First-principles data

crystal, space group, method, theoretical Eg [eV]
Zn2SSe, P-4m2, TM, 1.8